First-principles data

Compound  Space group  Case  Theory  Remark  Result
Nb2V2C3N  No. 166  -  vdW-DF2  -  density of states within about 0.2 eV of the Fermi energy 0.452 states/eV per atom
ZrTaNi2Au2Al2  No. 156  -  r2SCAN  -  density of states within about 0.2 eV of the Fermi energy 0.405 states/eV per atom
MnSn2  No. 140  -  WC  -  total magnetic moment per atom 0.68 μ_B/atom
Sc3CoIn  No. 194  -  MACE-MPA-0 (machine-learned potential)  -  bulk elastic modulus 61 GPa
Ag3Cu2NiSn2  No. 160  at 12 GPa  PBEsol  -  density of states within about 0.2 eV of the Fermi energy 0.298 states/eV per atom
PtCu  No. 12  -  PET-OMat-S (machine-learned potential)  -  relative energy vs. the Pmmn polymorph -22.67 meV atom⁻¹
Rb2Sn2AsBi  No. 156  on the lattice of Rb2Sn2SbBi  PBEsol  -  arithmetic mean of the Voigt and Reuss shear moduli 10.92 GPa; VRH Young's modulus 26.90 GPa; C11 33.25 GPa; C12 10.02 GPa; C13 9.34 GPa; C33 27.25 GPa
HgGeSe  No. 11  -  PET-OMat-S (machine-learned potential)  doubtful: it relaxed to a cell whose proportions differ from the given one's by over 8%  minimum optical phonon frequency ω_min at the Γ point (imaginary modes negative) 13.29 1/cm